1. MoSeS (P-3m1), temperature: 300, mass of: Mo, mass: 183.8: Boltzmann equation in r2SCAN+rVV10, with Mo's mass set to 183.8 mean lattice thermal conductivity at 300 K by the Boltzmann equation in r2SCAN, with one element's mass changed 42.73 W/(m K), lattice thermal conductivity in its best direction at 300 K by the Boltzmann equation in r2SCAN, with one element's mass changed 63.60 W/(m K), lattice thermal conductivity in its worst direction at 300 K by the Boltzmann equation in r2SCAN, with one element's mass changed 1.01 W/(m K), ratio of the best direction's lattice thermal conductivity to the worst's at 300 K by the Boltzmann equation in r2SCAN, with one element's mass changed 63.23, mean lattice thermal conductivity with one isotope of each element at 300 K by the Boltzmann equation in r2SCAN, with one element's mass changed 66.07 W/(m K), mean width of the phonons, as a share of their frequency, at 300 K by the Boltzmann equation in r2SCAN, with one element's mass changed 0.20 %
2. orthorhombic In2 O4 Pb1 (Pnma, No. 62): r2SCAN+rVV10 shear modulus 59 GPa, Young's modulus 157 GPa
3. GaAlSi6As2 (R3m): r2SCAN+rVV10 shear modulus 57 GPa, Young's modulus 141 GPa
4. tetragonal Ir1 O6 Sc2 (P4_2/mnm, No. 136): DFT-r2SCAN (remark: without scattering by spins) lattice thermal conductivity along a at 300 K by the Boltzmann equation in r2SCAN 13.25 W/(m K), lattice thermal conductivity along b at 300 K by the Boltzmann equation in r2SCAN 13.25 W/(m K), lattice thermal conductivity along c at 300 K by the Boltzmann equation in r2SCAN 14.08 W/(m K), mean lattice thermal conductivity with one isotope of each element at 300 K by the Boltzmann equation in r2SCAN 13.55 W/(m K), lattice thermal conductivity in its best direction at 300 K by the Boltzmann equation in r2SCAN 14.08 W/(m K)
5. triclinic Ca2 O16 Zr7 (P-1, No. 2): DFT-HSE06 calculated band gap 5.47 eV
6. Nb6IrSi (P-4m2): DFT-r2SCAN volume 16.8 Å³ per atom
7. Co2Pt (Immm), (051) surface: DFT-r2SCAN work function 4.79 eV
8. Mg2Mo3O8 (P63mc): r2SCAN+U bulk modulus 179 GPa
9. orthorhombic Ba1 Co1 N1 (Pnma, No. 62), temperature: 300: DFT-r2SCAN share of the heat-carrying phonons' scattering that is by four-phonon collisions at 300 K by the Boltzmann equation in r2SCAN 4.7 %, free path beyond which half of the heat is carried at 300 K by the Boltzmann equation in r2SCAN 32.8 nm
10. rhombohedral Hf6 Mo1 N7 (R-3, No. 148): DFT-r2SCAN volume 11.4 Å³ per atom
11. tetragonal Al2 Mg1 Te4 (I-42m, No. 121): Boltzmann equation in r2SCAN+rVV10 share of the lattice thermal conductivity that is tunnelling between modes at 300 K by the Boltzmann equation in r2SCAN 1.00 %, ratio of the lattice thermal conductivity in r2SCAN with dispersion forces at 300 K in the best direction to that in the worst 2.4, lattice thermal conductivity in r2SCAN with dispersion forces at 300 K in the worst direction 4.03 W/(m K), mean width of the phonons, as a share of their frequency, in r2SCAN with dispersion forces at 300 K 0.6 %, mean lattice thermal conductivity at 300 K by the Boltzmann equation in r2SCAN 7.66 W/(m K)
12. rhombohedral Nb2 Zr3 (R-3m, No. 166): DFT-r2SCAN density 7.26 g/cm³, energy above competing phases 91 meV/atom, cohesive energy 5.90 eV/atom, states at Fermi level 1.48 per eV per atom
13. orthorhombic Ge1 Lu2 O5 (Pnnm, No. 58): r2SCANh static dielectric constant 7.6
14. cubic rhenium trioxide: the Boltzmann equation for a metal (r2SCAN, scaled by Ziman's formula, with PBEsol's spin-orbit correction) phonon-limited resistivity at 77 K by Ziman's formula in r2SCAN, with any correction for spin-orbit coupling 0.37 μΩ cm
15. HBO2 (Pna21): r2SCAN, of the electrons alone, at long wavelengths birefringence 0.029, refractive index 1.658; vs experiment: HBO2 (phase not stated): refractive index 1.62 (at 589 nm)
16. orthorhombic Ca1 O5 Ti2 (Pbam, No. 55), gap: own, wavelength: 589, thickness: 500: r2SCAN with independent particles and r2SCANh's gap, where absorption reaches 1 per μm (remark: by direct transitions alone, 0.10 eV above the indirect gap) photon energy at which absorption reaches 1 per μm 4.11 eV
17. tetragonal Co3 Pt1 (I4/mmm, No. 139), u: 3.4, double counting: fixed, bands: r2scan, kelvin: 600: r2SCAN+DMFT at 600 K with U = 3.4 eV and a fixed double counting, paramagnetic, with an assumed rate for phonons (remark: with mostly assumed scattering) paramagnet's resistivity at 600 K by DMFT 19 μΩ cm
18. tetragonal CS2 (carbon disulfide) (I-42d, No. 122): DFT-HSE06 calculated least direct gap 2.58 eV, density 2.72 g/cm³, energy above competing phases 581 meV/atom; vs experiment: CS2 (phase not stated): density 1.5539 g/cm³ (157.5 K)
19. trigonal Ga3 Mo4 S1 Se10 (P321, No. 150): r2SCAN+rVV10 volume 22.4 Å³ per atom
20. NiAs-type NiTe (P63/mmc): DFT-r2SCAN (remark: the magnetic order is undecided) magnetic moment 0.00 μB per atom
21. hexagonal Hf2Se (dihafnium selenide) (P6_3/mmc, No. 194): DFT-r2SCAN bulk modulus 124 GPa
22. trigonal Mg2 S3 Zr1 (P-3m1, No. 164): r2SCAN+rVV10 least plasma energy over polarisations 0.91 eV, ratio of the second-greatest to the greatest of the three principal plasma energies 1, share of sunlight that a flat surface absorbs 58 %, transmittance of daylight through a film 10 nm thick 83 %, plasmonic quality −ε1/ε2 at 1550 nm 1.87, reflectance at 1550 nm 65 %
23. orthorhombic PbBiO2I (lead bismuth oxyiodide) (Cmcm, No. 63): DFT-HSE06 volume 22.8 Å³ per atom
24. La3Cu3Bi2Sb2 (I213): r2SCAN+rVV10 magnetic moment 0.00 μB per atom
25. tetragonal C1 N1 Zr2 (I4_1/amd, No. 141): r2SCAN, from the optical spectrum plasma energy of the free electrons 5.91 eV
26. tetragonal Cu2 Hg1 Si2 Te8 Zn2 (P-4, No. 81), temperature: 600, bands: hse06, carriers: holes, doping: 19: AMSET without the carriers' screening of phonons (r2SCAN's bands fitted to HSE06's, with spin-orbit coupling) mobility of holes at 600 K by AMSET 35 cm²/(V s), mobility of holes at 600 K by AMSET along the second-best axis 37 cm²/(V s), share of polar phonons in the pure crystal's scattering of holes at 600 K 95 %, rate at which polar phonons scatter holes in the pure crystal at 600 K 79.9 per ps, mobility with 10¹⁹ holes per cm³ at 600 K by AMSET 29 cm²/(V s), conductivity with 10¹⁹ holes per cm³ at 600 K by AMSET 46 S/cm
27. monoclinic Ga26 N21 O3 (Pm, No. 6), wavelength: 555, thickness: 200: DFT-r2SCAN least plasma energy over polarisations 0.26 eV, ratio of the second-greatest to the greatest of the three principal plasma energies 0.79, width of the clear window above the lowest plasmon 0.86 eV, reflectance at 555 nm 15 %, plasmonic quality −ε1/ε2 at 555 nm 0.00, lightness L* 45
28. orthorhombic As1 B2 P1 (Pmn2_1, No. 31): PBEsol, with the gap widened to HSE06's electronic permittivity with the gap widened to HSE06's 8.6, static permittivity with the gap widened to HSE06's 8.8
29. Ca2Hg11Pb5 (P-62m): DFT-r2SCAN volume 27.0 Å³ per atom
30. orthorhombic Ca2 O7 Ru2 (Ima2, No. 46): HSE06, on the structure from r2SCAN, of the electrons alone, at long wavelengths refractive index 2.728, birefringence 0.228
31. tetragonal F1 K1 Nb1 O2 (P4/mmm, No. 123): r2SCAN, from the Fermi surface mean plasma frequency 3.64 eV
32. TaMn11Ga3Sn (Pm-3m): DFT-r2SCAN volume 15.2 Å³ per atom